crystal & space group & system & functional & remark & result \\
\hline
NaCo8Al6Sb2 (sodium cobalt aluminum antimonide) & P4/mmm & - & r²SCAN & - & weighted surface energy of the Wulff shape 0.66 J/m2; Wulff area ratio A$_{hkl}$/A$_{total}$ for the dominant form 75 %; flatness of the Wulff construction 5.9; elongation of the equilibrium morphology 1 \\
Hf5PbSnB8 & P3m1 & - & r²SCAN & - & weighted surface energy of the Wulff shape 0.78 J/m2; Wulff area ratio A$_{hkl}$/A$_{total}$ for the dominant form 79 %; flatness of the Wulff construction 6.81; elongation of the equilibrium morphology 1; sphericity of the equilibrium crystal shape 0.53; energy of formation for a particle 5 nanometres in size -0.712 eV per atom \\
rock salt thorium monocarbide & Fm-3m, no. 225 & - & r²SCAN & - & weighted surface energy of the Wulff shape 0.88 J/m2; Wulff area ratio A$_{hkl}$/A$_{total}$ for the dominant form 100 %; flatness of the Wulff construction 1; elongation of the equilibrium morphology 1; sphericity of the equilibrium crystal shape 0.81; energy of formation for a particle 5 nanometres in size -0.255 eV per atom \\
BaRuO$_{4}$ & P2$_{1}$/c, no. 14 & - & r²SCAN & - & weighted surface energy of the Wulff shape 0.35 J/m2; Wulff area ratio A$_{hkl}$/A$_{total}$ for the dominant form 37 %; flatness of the Wulff construction 1.02; elongation of the equilibrium morphology 1.32; sphericity of the equilibrium crystal shape 0.87; energy of formation for a particle 5 nanometres in size -1.759 eV per atom \\
CsNb8Si2Te8 & P4/m & - & r²SCAN+rVV10 & - & weighted surface energy of the Wulff shape 0.24 J/m2; Wulff area ratio A$_{hkl}$/A$_{total}$ for the dominant form 65 %; flatness of the Wulff construction 1; elongation of the equilibrium morphology 7.13; sphericity of the equilibrium crystal shape 0.64; energy of formation for a particle 5 nanometres in size -0.725 eV per atom \\
tantalum triselenide & P2$_{1}$/m, no. 11 & - & optB86b-vdW & - & weighted surface energy of the Wulff shape 0.38 J/m2; Wulff area ratio A$_{hkl}$/A$_{total}$ for the dominant form 40 %; flatness of the Wulff construction 1.77; elongation of the equilibrium morphology 2.52; sphericity of the equilibrium crystal shape 0.74; energy of formation for a particle 5 nanometres in size -0.594 eV per atom \\
K$_{2}$Pt$_{7}$In$_{2}$Sn$_{6}$ & P-3m1, no. 164 & - & r²SCAN+rVV10 & - & weighted surface energy of the Wulff shape 0.38 J/m2; Wulff area ratio A$_{hkl}$/A$_{total}$ for the dominant form 70 %; flatness of the Wulff construction 4.19; elongation of the equilibrium morphology 1; sphericity of the equilibrium crystal shape 0.65; energy of formation for a particle 5 nanometres in size -0.393 eV per atom \\
KSc11Se16 & R-3m & - & r²SCAN & - & weighted surface energy of the Wulff shape 0.25 J/m2; Wulff area ratio A$_{hkl}$/A$_{total}$ for the dominant form 65 %; flatness of the Wulff construction 3.91; elongation of the equilibrium morphology 1; sphericity of the equilibrium crystal shape 0.67; energy of formation for a particle 5 nanometres in size -1.851 eV per atom \\
Cs$_{2}$Rb$_{2}$Ge$_{4}$Ta$_{2}$O$_{15}$ & C2, no. 5 & - & PBEsol & - & weighted surface energy of the Wulff shape 0.34 J/m2; Wulff area ratio A$_{hkl}$/A$_{total}$ for the dominant form 70 % \\
Ba$_{2}$SrLa$_{5}$Ga$_{12}$ & R-3m, no. 166 & - & r²SCAN+rVV10 & - & weighted surface energy of the Wulff shape 0.73 J/m2; Wulff area ratio A$_{hkl}$/A$_{total}$ for the dominant form 56 %; flatness of the Wulff construction 2.52; elongation of the equilibrium morphology 1; energy of formation for a particle 5 nanometres in size -0.507 eV per atom \\
NaHg$_{2}$GaTe$_{4}$ & I-42m, no. 121 & face: (0 0 1) & r²SCAN+rVV10 & with most of the surface rearranged & weighted surface energy of the Wulff shape 0.26 J/m2; Wulff area ratio A$_{hkl}$/A$_{total}$ for the dominant form 48 %; flatness of the Wulff construction 1.33; elongation of the equilibrium morphology 1; sphericity of the equilibrium crystal shape 0.90; energy of formation for a particle 5 nanometres in size -0.332 eV per atom \\
Nd$_{5}$B$_{4}$C$_{4}$S$_{5}$ & Cmce, no. 64 & - & r²SCAN+rVV10 & - & weighted surface energy of the Wulff shape 1.03 J/m2; Wulff area ratio A$_{hkl}$/A$_{total}$ for the dominant form 43 %; flatness of the Wulff construction 1.97; elongation of the equilibrium morphology 1; sphericity of the equilibrium crystal shape 0.82; energy of formation for a particle 5 nanometres in size -1.210 eV per atom \\
NaBa2La4Zn14Al6 & I4/mmm & - & r²SCAN+rVV10 & - & weighted surface energy of the Wulff shape 0.62 J/m2; Wulff area ratio A$_{hkl}$/A$_{total}$ for the dominant form 63 %; flatness of the Wulff construction 3.41; elongation of the equilibrium morphology 1; sphericity of the equilibrium crystal shape 0.72; energy of formation for a particle 5 nanometres in size -0.246 eV per atom \\
Sc$_{4}$C$_{2}$SbHF & P6$_{3}$mc, no. 186 & - & r²SCAN & - & weighted surface energy of the Wulff shape 0.57 J/m2; Wulff area ratio A$_{hkl}$/A$_{total}$ for the dominant form 68 %; flatness of the Wulff construction 3.9; elongation of the equilibrium morphology 1; sphericity of the equilibrium crystal shape 0.66; energy of formation for a particle 5 nanometres in size -1.232 eV per atom \\
BaRh$_{4}$Ir$_{4}$Ga$_{6}$Bi$_{2}$ & P4/mmm, no. 123 & - & r²SCAN & - & weighted surface energy of the Wulff shape 0.59 J/m2; Wulff area ratio A$_{hkl}$/A$_{total}$ for the dominant form 66 %; flatness of the Wulff construction 4.21; elongation of the equilibrium morphology 1; sphericity of the equilibrium crystal shape 0.66; energy of formation for a particle 5 nanometres in size -0.419 eV per atom \\
potassium metaphosphate & P2$_{1}$3, no. 198 & - & r²SCAN & with most of the surface rearranged & weighted surface energy of the Wulff shape 0.30 J/m2; Wulff area ratio A$_{hkl}$/A$_{total}$ for the dominant form 93 %; flatness of the Wulff construction 1; elongation of the equilibrium morphology 1; sphericity of the equilibrium crystal shape 0.92; energy of formation for a particle 5 nanometres in size -2.379 eV per atom \\
W$_{9}$TlAs$_{2}$ & P4/mmm, no. 123 & - & r²SCAN & - & weighted surface energy of the Wulff shape 0.42 J/m2; Wulff area ratio A$_{hkl}$/A$_{total}$ for the dominant form 86 %; flatness of the Wulff construction 12.78; elongation of the equilibrium morphology 1; sphericity of the equilibrium crystal shape 0.39 \\
LiGa$_{3}$As$_{2}$Te$_{2}$ & F-43m, no. 216 & - & r²SCAN+rVV10 & - & weighted surface energy of the Wulff shape 0.47 J/m2; Wulff area ratio A$_{hkl}$/A$_{total}$ for the dominant form 100 %; flatness of the Wulff construction 1; elongation of the equilibrium morphology 1; sphericity of the equilibrium crystal shape 0.90; energy of formation for a particle 5 nanometres in size -0.383 eV per atom \\
YRu$_{2}$Ge$_{2}$ & I4/mmm, no. 139 & - & r²SCAN & - & weighted surface energy of the Wulff shape 1.65 J/m2; Wulff area ratio A$_{hkl}$/A$_{total}$ for the dominant form 40 %; flatness of the Wulff construction 1.55; elongation of the equilibrium morphology 1; sphericity of the equilibrium crystal shape 0.93; energy of formation for a particle 5 nanometres in size -0.470 eV per atom \\
Y$_{2}$Ni$_{2}$I & P6$_{3}$/mmc, no. 194 & - & r²SCAN & - & weighted surface energy of the Wulff shape 0.64 J/m2; Wulff area ratio A$_{hkl}$/A$_{total}$ for the dominant form 55 %; flatness of the Wulff construction 2.95; elongation of the equilibrium morphology 1; sphericity of the equilibrium crystal shape 0.77; energy of formation for a particle 5 nanometres in size -0.578 eV per atom \\
CsNb16Si4Te8Se8 & P4/m & - & r²SCAN+rVV10 & - & weighted surface energy of the Wulff shape 0.24 J/m2; Wulff area ratio A$_{hkl}$/A$_{total}$ for the dominant form 56 %; flatness of the Wulff construction 1; elongation of the equilibrium morphology 7.73; sphericity of the equilibrium crystal shape 0.64; energy of formation for a particle 5 nanometres in size -0.821 eV per atom \\
Sr3Ta4O13 & P21 & - & r²SCAN+rVV10 & - & weighted surface energy of the Wulff shape 1.07 J/m2; Wulff area ratio A$_{hkl}$/A$_{total}$ for the dominant form 48 %; flatness of the Wulff construction 2.05 \\
Ti$_{2}$BO & Cmcm, no. 63 & - & r²SCAN & - & weighted surface energy of the Wulff shape 1.55 J/m2; Wulff area ratio A$_{hkl}$/A$_{total}$ for the dominant form 51 %; flatness of the Wulff construction 1.93; elongation of the equilibrium morphology 1.03; energy of formation for a particle 5 nanometres in size -1.686 eV per atom \\
YNb$_{2}$C$_{3}$ & P-3m1, no. 164 & - & r²SCAN & - & weighted surface energy of the Wulff shape 1.28 J/m2; Wulff area ratio A$_{hkl}$/A$_{total}$ for the dominant form 100 %; flatness of the Wulff construction 1; elongation of the equilibrium morphology 1.02; sphericity of the equilibrium crystal shape 0.81; energy of formation for a particle 5 nanometres in size -0.444 eV per atom \\
Mn2Fe3As4 & P42/m & - & r²SCAN & - & weighted surface energy of the Wulff shape 0.63 J/m2; Wulff area ratio A$_{hkl}$/A$_{total}$ for the dominant form 69 %; flatness of the Wulff construction 1; elongation of the equilibrium morphology 1.87; sphericity of the equilibrium crystal shape 0.83; energy of formation for a particle 5 nanometres in size -0.108 eV per atom \\
Nd$_{11}$As$_{11}$Se$_{10}$ & C2/m, no. 12 & - & r²SCAN+rVV10 & - & weighted surface energy of the Wulff shape 0.78 J/m2; Wulff area ratio A$_{hkl}$/A$_{total}$ for the dominant form 38 %; flatness of the Wulff construction 1.48; elongation of the equilibrium morphology 1.02; sphericity of the equilibrium crystal shape 0.83; energy of formation for a particle 5 nanometres in size -1.531 eV per atom \\
barium metaniobate & C2/m, no. 12 & - & r²SCAN & - & weighted surface energy of the Wulff shape 0.66 J/m2; Wulff area ratio A$_{hkl}$/A$_{total}$ for the dominant form 32 %; flatness of the Wulff construction 1; elongation of the equilibrium morphology 1.28; sphericity of the equilibrium crystal shape 0.92; energy of formation for a particle 5 nanometres in size -2.999 eV per atom \\
K2Li6ThTe6 & R-3 & - & r²SCAN+rVV10 & - & weighted surface energy of the Wulff shape 0.37 J/m2; Wulff area ratio A$_{hkl}$/A$_{total}$ for the dominant form 50 %; flatness of the Wulff construction 1.07; elongation of the equilibrium morphology 1; sphericity of the equilibrium crystal shape 0.91; energy of formation for a particle 5 nanometres in size -1.186 eV per atom \\
NiSn & Cmcm, no. 63 & - & r²SCAN & - & weighted surface energy of the Wulff shape 0.93 J/m2; Wulff area ratio A$_{hkl}$/A$_{total}$ for the dominant form 28 %; flatness of the Wulff construction 1.02; elongation of the equilibrium morphology 1.27; sphericity of the equilibrium crystal shape 0.92; energy of formation for a particle 5 nanometres in size 0.023 eV per atom \\
α-Ga4GeO8 & C2/m & - & r²SCAN & - & weighted surface energy of the Wulff shape 1.20 J/m2; Wulff area ratio A$_{hkl}$/A$_{total}$ for the dominant form 37 %; flatness of the Wulff construction 1.33; elongation of the equilibrium morphology 1.04; sphericity of the equilibrium crystal shape 0.89; energy of formation for a particle 5 nanometres in size -1.914 eV per atom \\
AgB$_{3}$O$_{5}$ & P-62c, no. 190 & - & r²SCAN & - & weighted surface energy of the Wulff shape 0.19 J/m2; Wulff area ratio A$_{hkl}$/A$_{total}$ for the dominant form 89 %; flatness of the Wulff construction 1 \\
SrBeGe & P6$_{3}$/mmc, no. 194 & - & r²SCAN & - & weighted surface energy of the Wulff shape 0.93 J/m2; Wulff area ratio A$_{hkl}$/A$_{total}$ for the dominant form 42 %; flatness of the Wulff construction 1; elongation of the equilibrium morphology 1.25; sphericity of the equilibrium crystal shape 0.94; energy of formation for a particle 5 nanometres in size -0.288 eV per atom \\